DFT results

Calculations on the barium copper arsenide BaCuAs2 [No. 166] with r2SCAN yield a density of states within about 0.2 eV of the Fermi energy of 0.579 states/eV per atom, a polarization-averaged intraband plasma energy of 4.944 eV, an in-plane Drude plasma frequency of 5.589 eV, an unscreened plasma frequency along c of 3.296 eV, a ρ × λ (directional average) of 13.29 10⁻¹⁶ Ω m² and an ab-plane ρ × λ of 10.93 10⁻¹⁶ Ω m². With HSEsol, we obtain for Heusler FeCo2Ge [No. 225] a density of states within about 0.2 eV of the Fermi energy of 0.116 states/eV per atom, a spin polarisation near the Fermi level of 100 % and a highest spin moment of any atom of 3.291 Bohr magnetons. In the lab, MnZn3 (α) shows an ordered moment of 2.5 μB (for Mn, neutron diffraction). With HSE06, we obtain for L12 MnZn3 (remark: not the ground state) a density of states within about 0.2 eV of the Fermi energy of 0.371 states/eV per atom, a spin polarisation near the Fermi level of -44.83 % and a highest spin moment of any atom of 4.185 Bohr magnetons. With LDA, we obtain for tantalum disulphide [No. 166] a density of states within about 0.2 eV of the Fermi energy of 0.478 states/eV per atom and a mean Fermi velocity ⟨v_F⟩ of 5.419 10⁵ m/s.